Computed values

Q: What does DD-r2SCANH give for magnesium cyanamide (MgCN2) [#166]?
A: The calculated band gap E_g is 6.7 eV.

Q: What does r²SCAN give for Fe2UO6 [#14]?
A: The enthalpy of formation is -2.3 eV atom⁻¹.

Task: estimate the HSE result for KHgInO3 [#2].
Answer: calculated smallest direct band-gap energy E_g,dir 3.06 eV

Task: estimate the HSE result for cesium germanium bromide (CsGeBr3) [#40].
Answer: calculated band gap E_g 4.2 eV

Task: estimate the r2SCANh result for LaAgO2 [#194].
Answer: calculated smallest direct band-gap energy E_g,dir 4.17 eV, mass density 5.97 g/cm3 and energy above the convex hull of competing phases -2 meV per atom

Task: estimate the r2SCAN+rVV10 result for TlSnF3 [#7].
Answer: shear elastic modulus 5.4 GPa

Q: What does GGA-PBEsol give for TbLuCF2 [#156]?
A: The enthalpy of formation is -2.4 eV atom⁻¹.

Q: What does HSE give for CaMgZnN2 [#156]?
A: The magnetic moment per atom is 0.0 μB per atom.

Task: estimate the r²SCAN result for ScZrP [#164].
Answer: enthalpy of formation -0.9 eV atom⁻¹

Task: estimate the PBE against the same mixture result for Ti2MoSi6 [#21] (compare: mixture).
Answer: ΔE_PBE vs. competing-phase mixture -2 meV per atom

Q: What does HSE give for Ca2BeN2 [I4/mmm]?
A: The calculated band gap E_g is 2.0 eV.

Q: What does r2SCAN+U give for cobalt hydroxyphosphate (Co2(PO4)(OH)) [#9]?
A: The mean atomic volume is 11 Å³ per atom.

Q: What does r²SCAN give for NaCu4TeSe3 [P-6m2] (no spin)?
A: The enthalpy of formation is -0.3 eV atom⁻¹.

In experiments on NbO (Pm-3m), the density is 7.26 g/cm³ (293 K).
Task: estimate the GGA-PBEsol result for niobium monoxide (NbO) [#221].
Answer: mass density 7.37 g/cm3 and density of states at the Fermi energy 0.39 per eV per atom

Task: estimate the r²SCAN result for Mn5WO12 [Cmmm].
Answer: mass density 6.08 g/cm3, energy above the convex hull of competing phases 25 meV per atom, cohesive energy per atom 5.31 eV atom⁻¹ and density of states at the Fermi energy 0.14 per eV per atom

Q: What does HSE give for RbFeCl3 [#140]?
A: The calculated band gap E_g is 3.5 eV.

Q: What does GGA-PBE give for lead hafnate (PbHfO3) [#46]?
A: The enthalpy of formation is -2.5 eV atom⁻¹.

Task: estimate the PBEsol+DMFT at 600 K with a fixed double counting result for KMnGa2As [#129] (double counting: fixed, kelvin: 600).
Answer: magnetic-ion contribution to the states at the poorer edge of the DMFT gap (0 if there is no gap or a wide band sets it) 0.0 %

Q: What does r²SCAN give for ZrTiCo2 [#225]?
A: The maximum local moment m_max is 1.47 μ_B, the magnetization is 0.36 T and the unsigned degree of spin polarisation at E_F is 54 %.

Q: What does r²SCAN give for Cs2RhPb4 [#140]?
A: The mass density is 6.56 g/cm3 and the density of states at the Fermi energy is 0.62 per eV per atom.

In experiments on FeF2 (rutile, P42/mnm), the density is 4.28 g/cm³.
Task: estimate the r2SCAN+U result for iron(II) fluoride (FeF2) [#122].
Answer: mass density 3.45 g/cm3

In experiments on Ca2MnO4 (K2NiF4 type, I4/mmm), the density is 4.067 g/cm³ (powder, 298 K, from measured lattice constants, X-ray density).
Q: What does r²SCAN give for Ca2MnO4 [Cmce]?
A: The mass density is 4.12 g/cm3, the energy above the convex hull of competing phases is -14 meV per atom and the cohesive energy per atom is 5.50 eV atom⁻¹.

Q: What does r²SCAN give for silver iron sulfide (AgFeS2) [#26]?
A: The calculated smallest direct band-gap energy E_g,dir is 1.04 eV.

Q: What does GGA-PBE give for Ho3ScO6 [#148] (remark: 4f moments left out)?
A: The magnetic moment per atom is 0.0 μB per atom.